DFT results

With r2SCAN, calibrated, we obtain for Sr4Fe4O11 (P4/mmm) (element: Fe) an isomer shift of ⁵⁷Fe of 0.20 mm/s.
Calculations on Ba2Fe2Al2H13 (P1) (element: Fe) with r2SCAN, calibrated yield an isomer shift of ⁵⁷Fe of 0.13 mm/s.
Calculations on calcium iron oxide (Ca2Fe3O8) (C2, monoclinic) (element: Fe) with r2SCAN, calibrated yield an isomer shift of ⁵⁷Fe of 0.08 mm/s.
Calculations on γ-Fe2SiO4 (Fd-3m) (element: Fe) with r2SCAN, calibrated yield an isomer shift of ⁵⁷Fe of 1.06 mm/s.
Calculations on alpha-NaFeO2 (R-3m) (element: Fe) with r2SCAN, calibrated yield an isomer shift of ⁵⁷Fe of 0.49 mm/s.
With r2SCAN, calibrated, we obtain for iron oxide (Fe9O10) (P-1, triclinic) (element: Fe) an isomer shift of ⁵⁷Fe of 0.89 mm/s.
With r2SCAN, calibrated, we obtain for TlFe2O5 (P-1) (element: Fe) an isomer shift of ⁵⁷Fe of 0.27 mm/s.